Calculated properties

Within DFT-HSE06, neutral V_Mg in MgP2 [Pna21] (cell size N_atoms = 48) is found to have a calculated maximum bandgap in the neighbourhood of the Fermi energy of 1.619 eV and a calculated electronic gap between occupied and empty levels of 0.169 eV.